DFT results

At the harmonic transition-state theory on r2SCAN+rVV10//rev-vdW-DF2 level, the surface dissociation step Si2(ad) → 2 Si(ad) on molybdenum(110) (remark: the same calculation in rev-vdW-DF2 missed its lab check on barriers; the saddle is mainly another motion than the bond's breaking) shows a log10 of the forward rate constant in s⁻¹ (200 °C) of 4.1, a log10 of the forward rate constant in s⁻¹ (300 °C) of 5.6, a log10 of the forward rate constant in s⁻¹ (400 °C) of 6.7 and a log10 of the backward rate constant in s⁻¹ (300 °C, per site at unit coverages) of 6.5.

At the RPBE//r2SCAN+rVV10 level, the reaction SiHCl* → SiCl* + H* (decomposition of an adsorbed fragment; the group's H moves to a surface Si atom that is two bonds from its site) bridging the two atoms of one dimer (Si and Si) on otherwise clean Si(001)-2×1 (2.36 nm² cell) (remark: not checked against measurements; the path was followed in a higher electronic state) shows a reaction energy of 0.05 eV.

At the HSE06 on r2SCAN+rVV10 geometries level, Pca2₁ HfO2 with 3.12% Gd on cation sites and 1.56% F on anion sites (stress-free, one quasi-random Hf31GdO63F cell, uniform polarization reversal through the tetragonal structure) (remark: 4f levels left out) shows a calculated band gap (at the transition state) of 6.4 eV.

According to ωB97M-V//ωB97X-D3(BJ), the gas-phase dissociation GePhCl3 → GeCl3 + Ph (remark: not checked against measurements) has a bond dissociation energy at 0 K of 3.73 eV.